DFT results

formula  system  method  remark  result
gaseous Ru(MeCp)H⁺  cation of: hydrido(methylcyclopentadienyl)ruthenium  ωB97M-V//ωB97X-D3(BJ)  -  ground-state spin multiplicity 2
an isolated pair of neutral P and I atoms  lowest electronic state found, the interaction energy over the bare nuclei's repulsion  scalar-relativistic r2SCAN  not checked against measurements  screening function (0.6 Å apart) 0.0458; screening function (0.7 Å apart) 0.0324; screening function (0.8 Å apart) 0.0230; screening function (0.9 Å apart) 0.0168; screening function (1 Å apart) 0.0126; screening function (1.1 Å apart) 0.00951